Simulation summary

- TiTaMo2 in P4mm: PBEsol electronic DOS in a window of about ±0.2 eV centered on the Fermi energy 1.035 states/eV per atom, avg. Fermi velocity vF 4.491 10⁵ m/s, Voigt–Reuss–Hill shear modulus 79.68 GPa, modulus of elasticity (Hill average) 211.7 GPa, elastic modulus C11 348.0 GPa, elastic modulus C12 154.6 GPa
- NiAl6 in R-3, No. 148, (0001) surface plane, 11.2 Å film: r2SCAN (remark: doubtful) electronic DOS in a window of about ±0.2 eV centered on the Fermi energy 0.372 states/eV per atom
- Hf2CrN3 in I4/mmm, No. 139, (001) surface plane, 13.1 Å film: r2SCAN electronic DOS in a window of about ±0.2 eV centered on the Fermi energy 0.271 states/eV per atom, spin polarization P close to the Fermi level 5.87 %, largest single-site spin moment (m_max) 2.826 Bohr magnetons
- Ce2Ru2Al, (010)-oriented film, about 10 Å thick, with Lu for the outermost Ce: LDA (remark: doubtful: the cells may differ in a second way, such as a distortion that only some of them made, so their differences needn't come from the stated change) electronic DOS in a window of about ±0.2 eV centered on the Fermi energy 1.048 states/eV per atom
- Hf2RuAu6 in C2/m, No. 12: optB88-vdW electronic DOS in a window of about ±0.2 eV centered on the Fermi energy 0.363 states/eV per atom
- Sc2Ni6Si in C2/m, No. 12, (100) surface plane, 8.3 Å film: BEEF-vdW electronic DOS in a window of about ±0.2 eV centered on the Fermi energy 0.685 states/eV per atom
- NiSi in P4/mmm, (110) surface, 9.2 Å film: LDA electronic DOS in a window of about ±0.2 eV centered on the Fermi energy 0.518 states/eV per atom
- Y5TiN6 in C2/m, No. 12, (010) surface plane, 15.1 Å film: HISS+SOC electronic DOS in a window of about ±0.2 eV centered on the Fermi energy 0.201 states/eV per atom
- Ca2O2Cl3 in C2/m, No. 12, (010) surface plane, 10.0 Å film: PBEsol electronic DOS in a window of about ±0.2 eV centered on the Fermi energy 0.650 states/eV per atom
- LaSc5Zn4 in P4/mmm, No. 123: LDA electronic DOS in a window of about ±0.2 eV centered on the Fermi energy 1.081 states/eV per atom
- TaNbN in P21/m: HSE06 electronic DOS in a window of about ±0.2 eV centered on the Fermi energy 0.308 states/eV per atom
- PtSeTe in C2/m, No. 12: HSE06 electronic DOS in a window of about ±0.2 eV centered on the Fermi energy 0.269 states/eV per atom
- PtPd3 in P-6m2, No. 187, (11-20) surface plane, 8.2 Å film: HSE06 (remark: doubtful) electronic DOS in a window of about ±0.2 eV centered on the Fermi energy 1.240 states/eV per atom
- YAgAl4Ge2 in R-3m, No. 166, (11-20) surface plane, 8.4 Å film: r2SCAN electronic DOS in a window of about ±0.2 eV centered on the Fermi energy 0.335 states/eV per atom
- Hf2CrSi2 in P4/mbm, (100) surface, 16.0 Å film: r2SCAN electronic DOS in a window of about ±0.2 eV centered on the Fermi energy 0.627 states/eV per atom, spin polarization P close to the Fermi level -18.53 %, largest single-site spin moment (m_max) 3.155 Bohr magnetons
- Zr2PtNi2 in P4/mbm, (100) surface, 6.9 Å film: HSE06 electronic DOS in a window of about ±0.2 eV centered on the Fermi energy 0.516 states/eV per atom
- Nb11Mo in Cmmm, No. 65, (010) surface plane, 13.8 Å film: HSE06 electronic DOS in a window of about ±0.2 eV centered on the Fermi energy 1.055 states/eV per atom
- Y2IrSi2, (100) film, about 13 Å thick (on the ordered crystal's own axes): r2SCAN electronic DOS in a window of about ±0.2 eV centered on the Fermi energy 0.578 states/eV per atom
- CaGa2Al2 in P4/nmm, No. 129, (100) surface plane, 8.6 Å film: MGGAC electronic DOS in a window of about ±0.2 eV centered on the Fermi energy 0.341 states/eV per atom
- TiPt2Al in P4/mmm, No. 123, (110) surface plane, 6.0 Å film: r2SCAN (remark: doubtful) electronic DOS in a window of about ±0.2 eV centered on the Fermi energy 0.784 states/eV per atom
- TiCo2Al2 in R3m, (11-20) surface, 8.2 Å film: r2SCAN (remark: doubtful: the cells may differ in a second way, such as a distortion that only some of them made, so their differences needn't come from the stated change) electronic DOS in a window of about ±0.2 eV centered on the Fermi energy 0.675 states/eV per atom, spin polarization P close to the Fermi level -18.74 %, largest single-site spin moment (m_max) 1.382 Bohr magnetons
- Mg5PdCu4 in P4/mmm, No. 123, (110) surface plane, 8.8 Å film: PBEsol electronic DOS in a window of about ±0.2 eV centered on the Fermi energy 0.386 states/eV per atom
- RhNiCu2 in R-3m, No. 166, (11-20) surface plane, 7.7 Å film: PBEsol electronic DOS in a window of about ±0.2 eV centered on the Fermi energy 1.156 states/eV per atom, spin polarization P close to the Fermi level -34.30 %, largest single-site spin moment (m_max) 0.581 Bohr magnetons
- Pt2GeSi in Pmma, No. 51: PBEsol electronic DOS in a window of about ±0.2 eV centered on the Fermi energy 0.169 states/eV per atom
- LaAuInGa2 in Imm2, No. 44, (100) surface plane, 6.5 Å film: LDA electronic DOS in a window of about ±0.2 eV centered on the Fermi energy 0.609 states/eV per atom
- BaNiSb in P2_13, No. 198, (110) surface plane, 9.7 Å film: r2SCAN electronic DOS in a window of about ±0.2 eV centered on the Fermi energy 0.532 states/eV per atom
- RuPdGa2, (110)-oriented film, about 9 Å thick, with Sn for the outermost Ga: v2-sregTM electronic DOS in a window of about ±0.2 eV centered on the Fermi energy 0.424 states/eV per atom
- Mg2RhAu in P4/mmm, (110) surface, 11.4 Å film: PBEsol electronic DOS in a window of about ±0.2 eV centered on the Fermi energy 0.348 states/eV per atom
- Ti3In in Fm-3m, No. 225, (110) surface plane, 9.3 Å film: v2-sregTM (remark: doubtful: the cells may differ in a second way, such as a distortion that only some of them made, so their differences needn't come from the stated change) electronic DOS in a window of about ±0.2 eV centered on the Fermi energy 1.075 states/eV per atom, spin polarization P close to the Fermi level 8.57 %, largest single-site spin moment (m_max) 0.999 Bohr magnetons
- Sc2HfCu, (110)-oriented film, about 9 Å thick (on the ordered crystal's own axes), with Mn for the outermost Cu: HSE06 electronic DOS in a window of about ±0.2 eV centered on the Fermi energy 0.792 states/eV per atom, spin polarization P close to the Fermi level 17.51 %, largest single-site spin moment (m_max) 4.356 Bohr magnetons
- Pt2AgB in R3m, (11-20) surface, 9.1 Å film: r2SCAN electronic DOS in a window of about ±0.2 eV centered on the Fermi energy 0.312 states/eV per atom
- NbAu2 in I4/mmm, No. 139, (001) surface plane, 6.0 Å film: r2SCAN+SOC (remark: doubtful) electronic DOS in a window of about ±0.2 eV centered on the Fermi energy 1.087 states/eV per atom